DFT results

anatase TiO$_2$ supercell of 8 formula units with 1 Ga and 1 Ta substituting for Ti, most stable configuration found, fully relaxed cell by PBEsol (remark: the same calculation in r2SCAN+rVV10 missed its lab check; these methods wrongly put other TiO2 phases below rutile) => energy relative to the rutile phase -48.8 meV per formula unit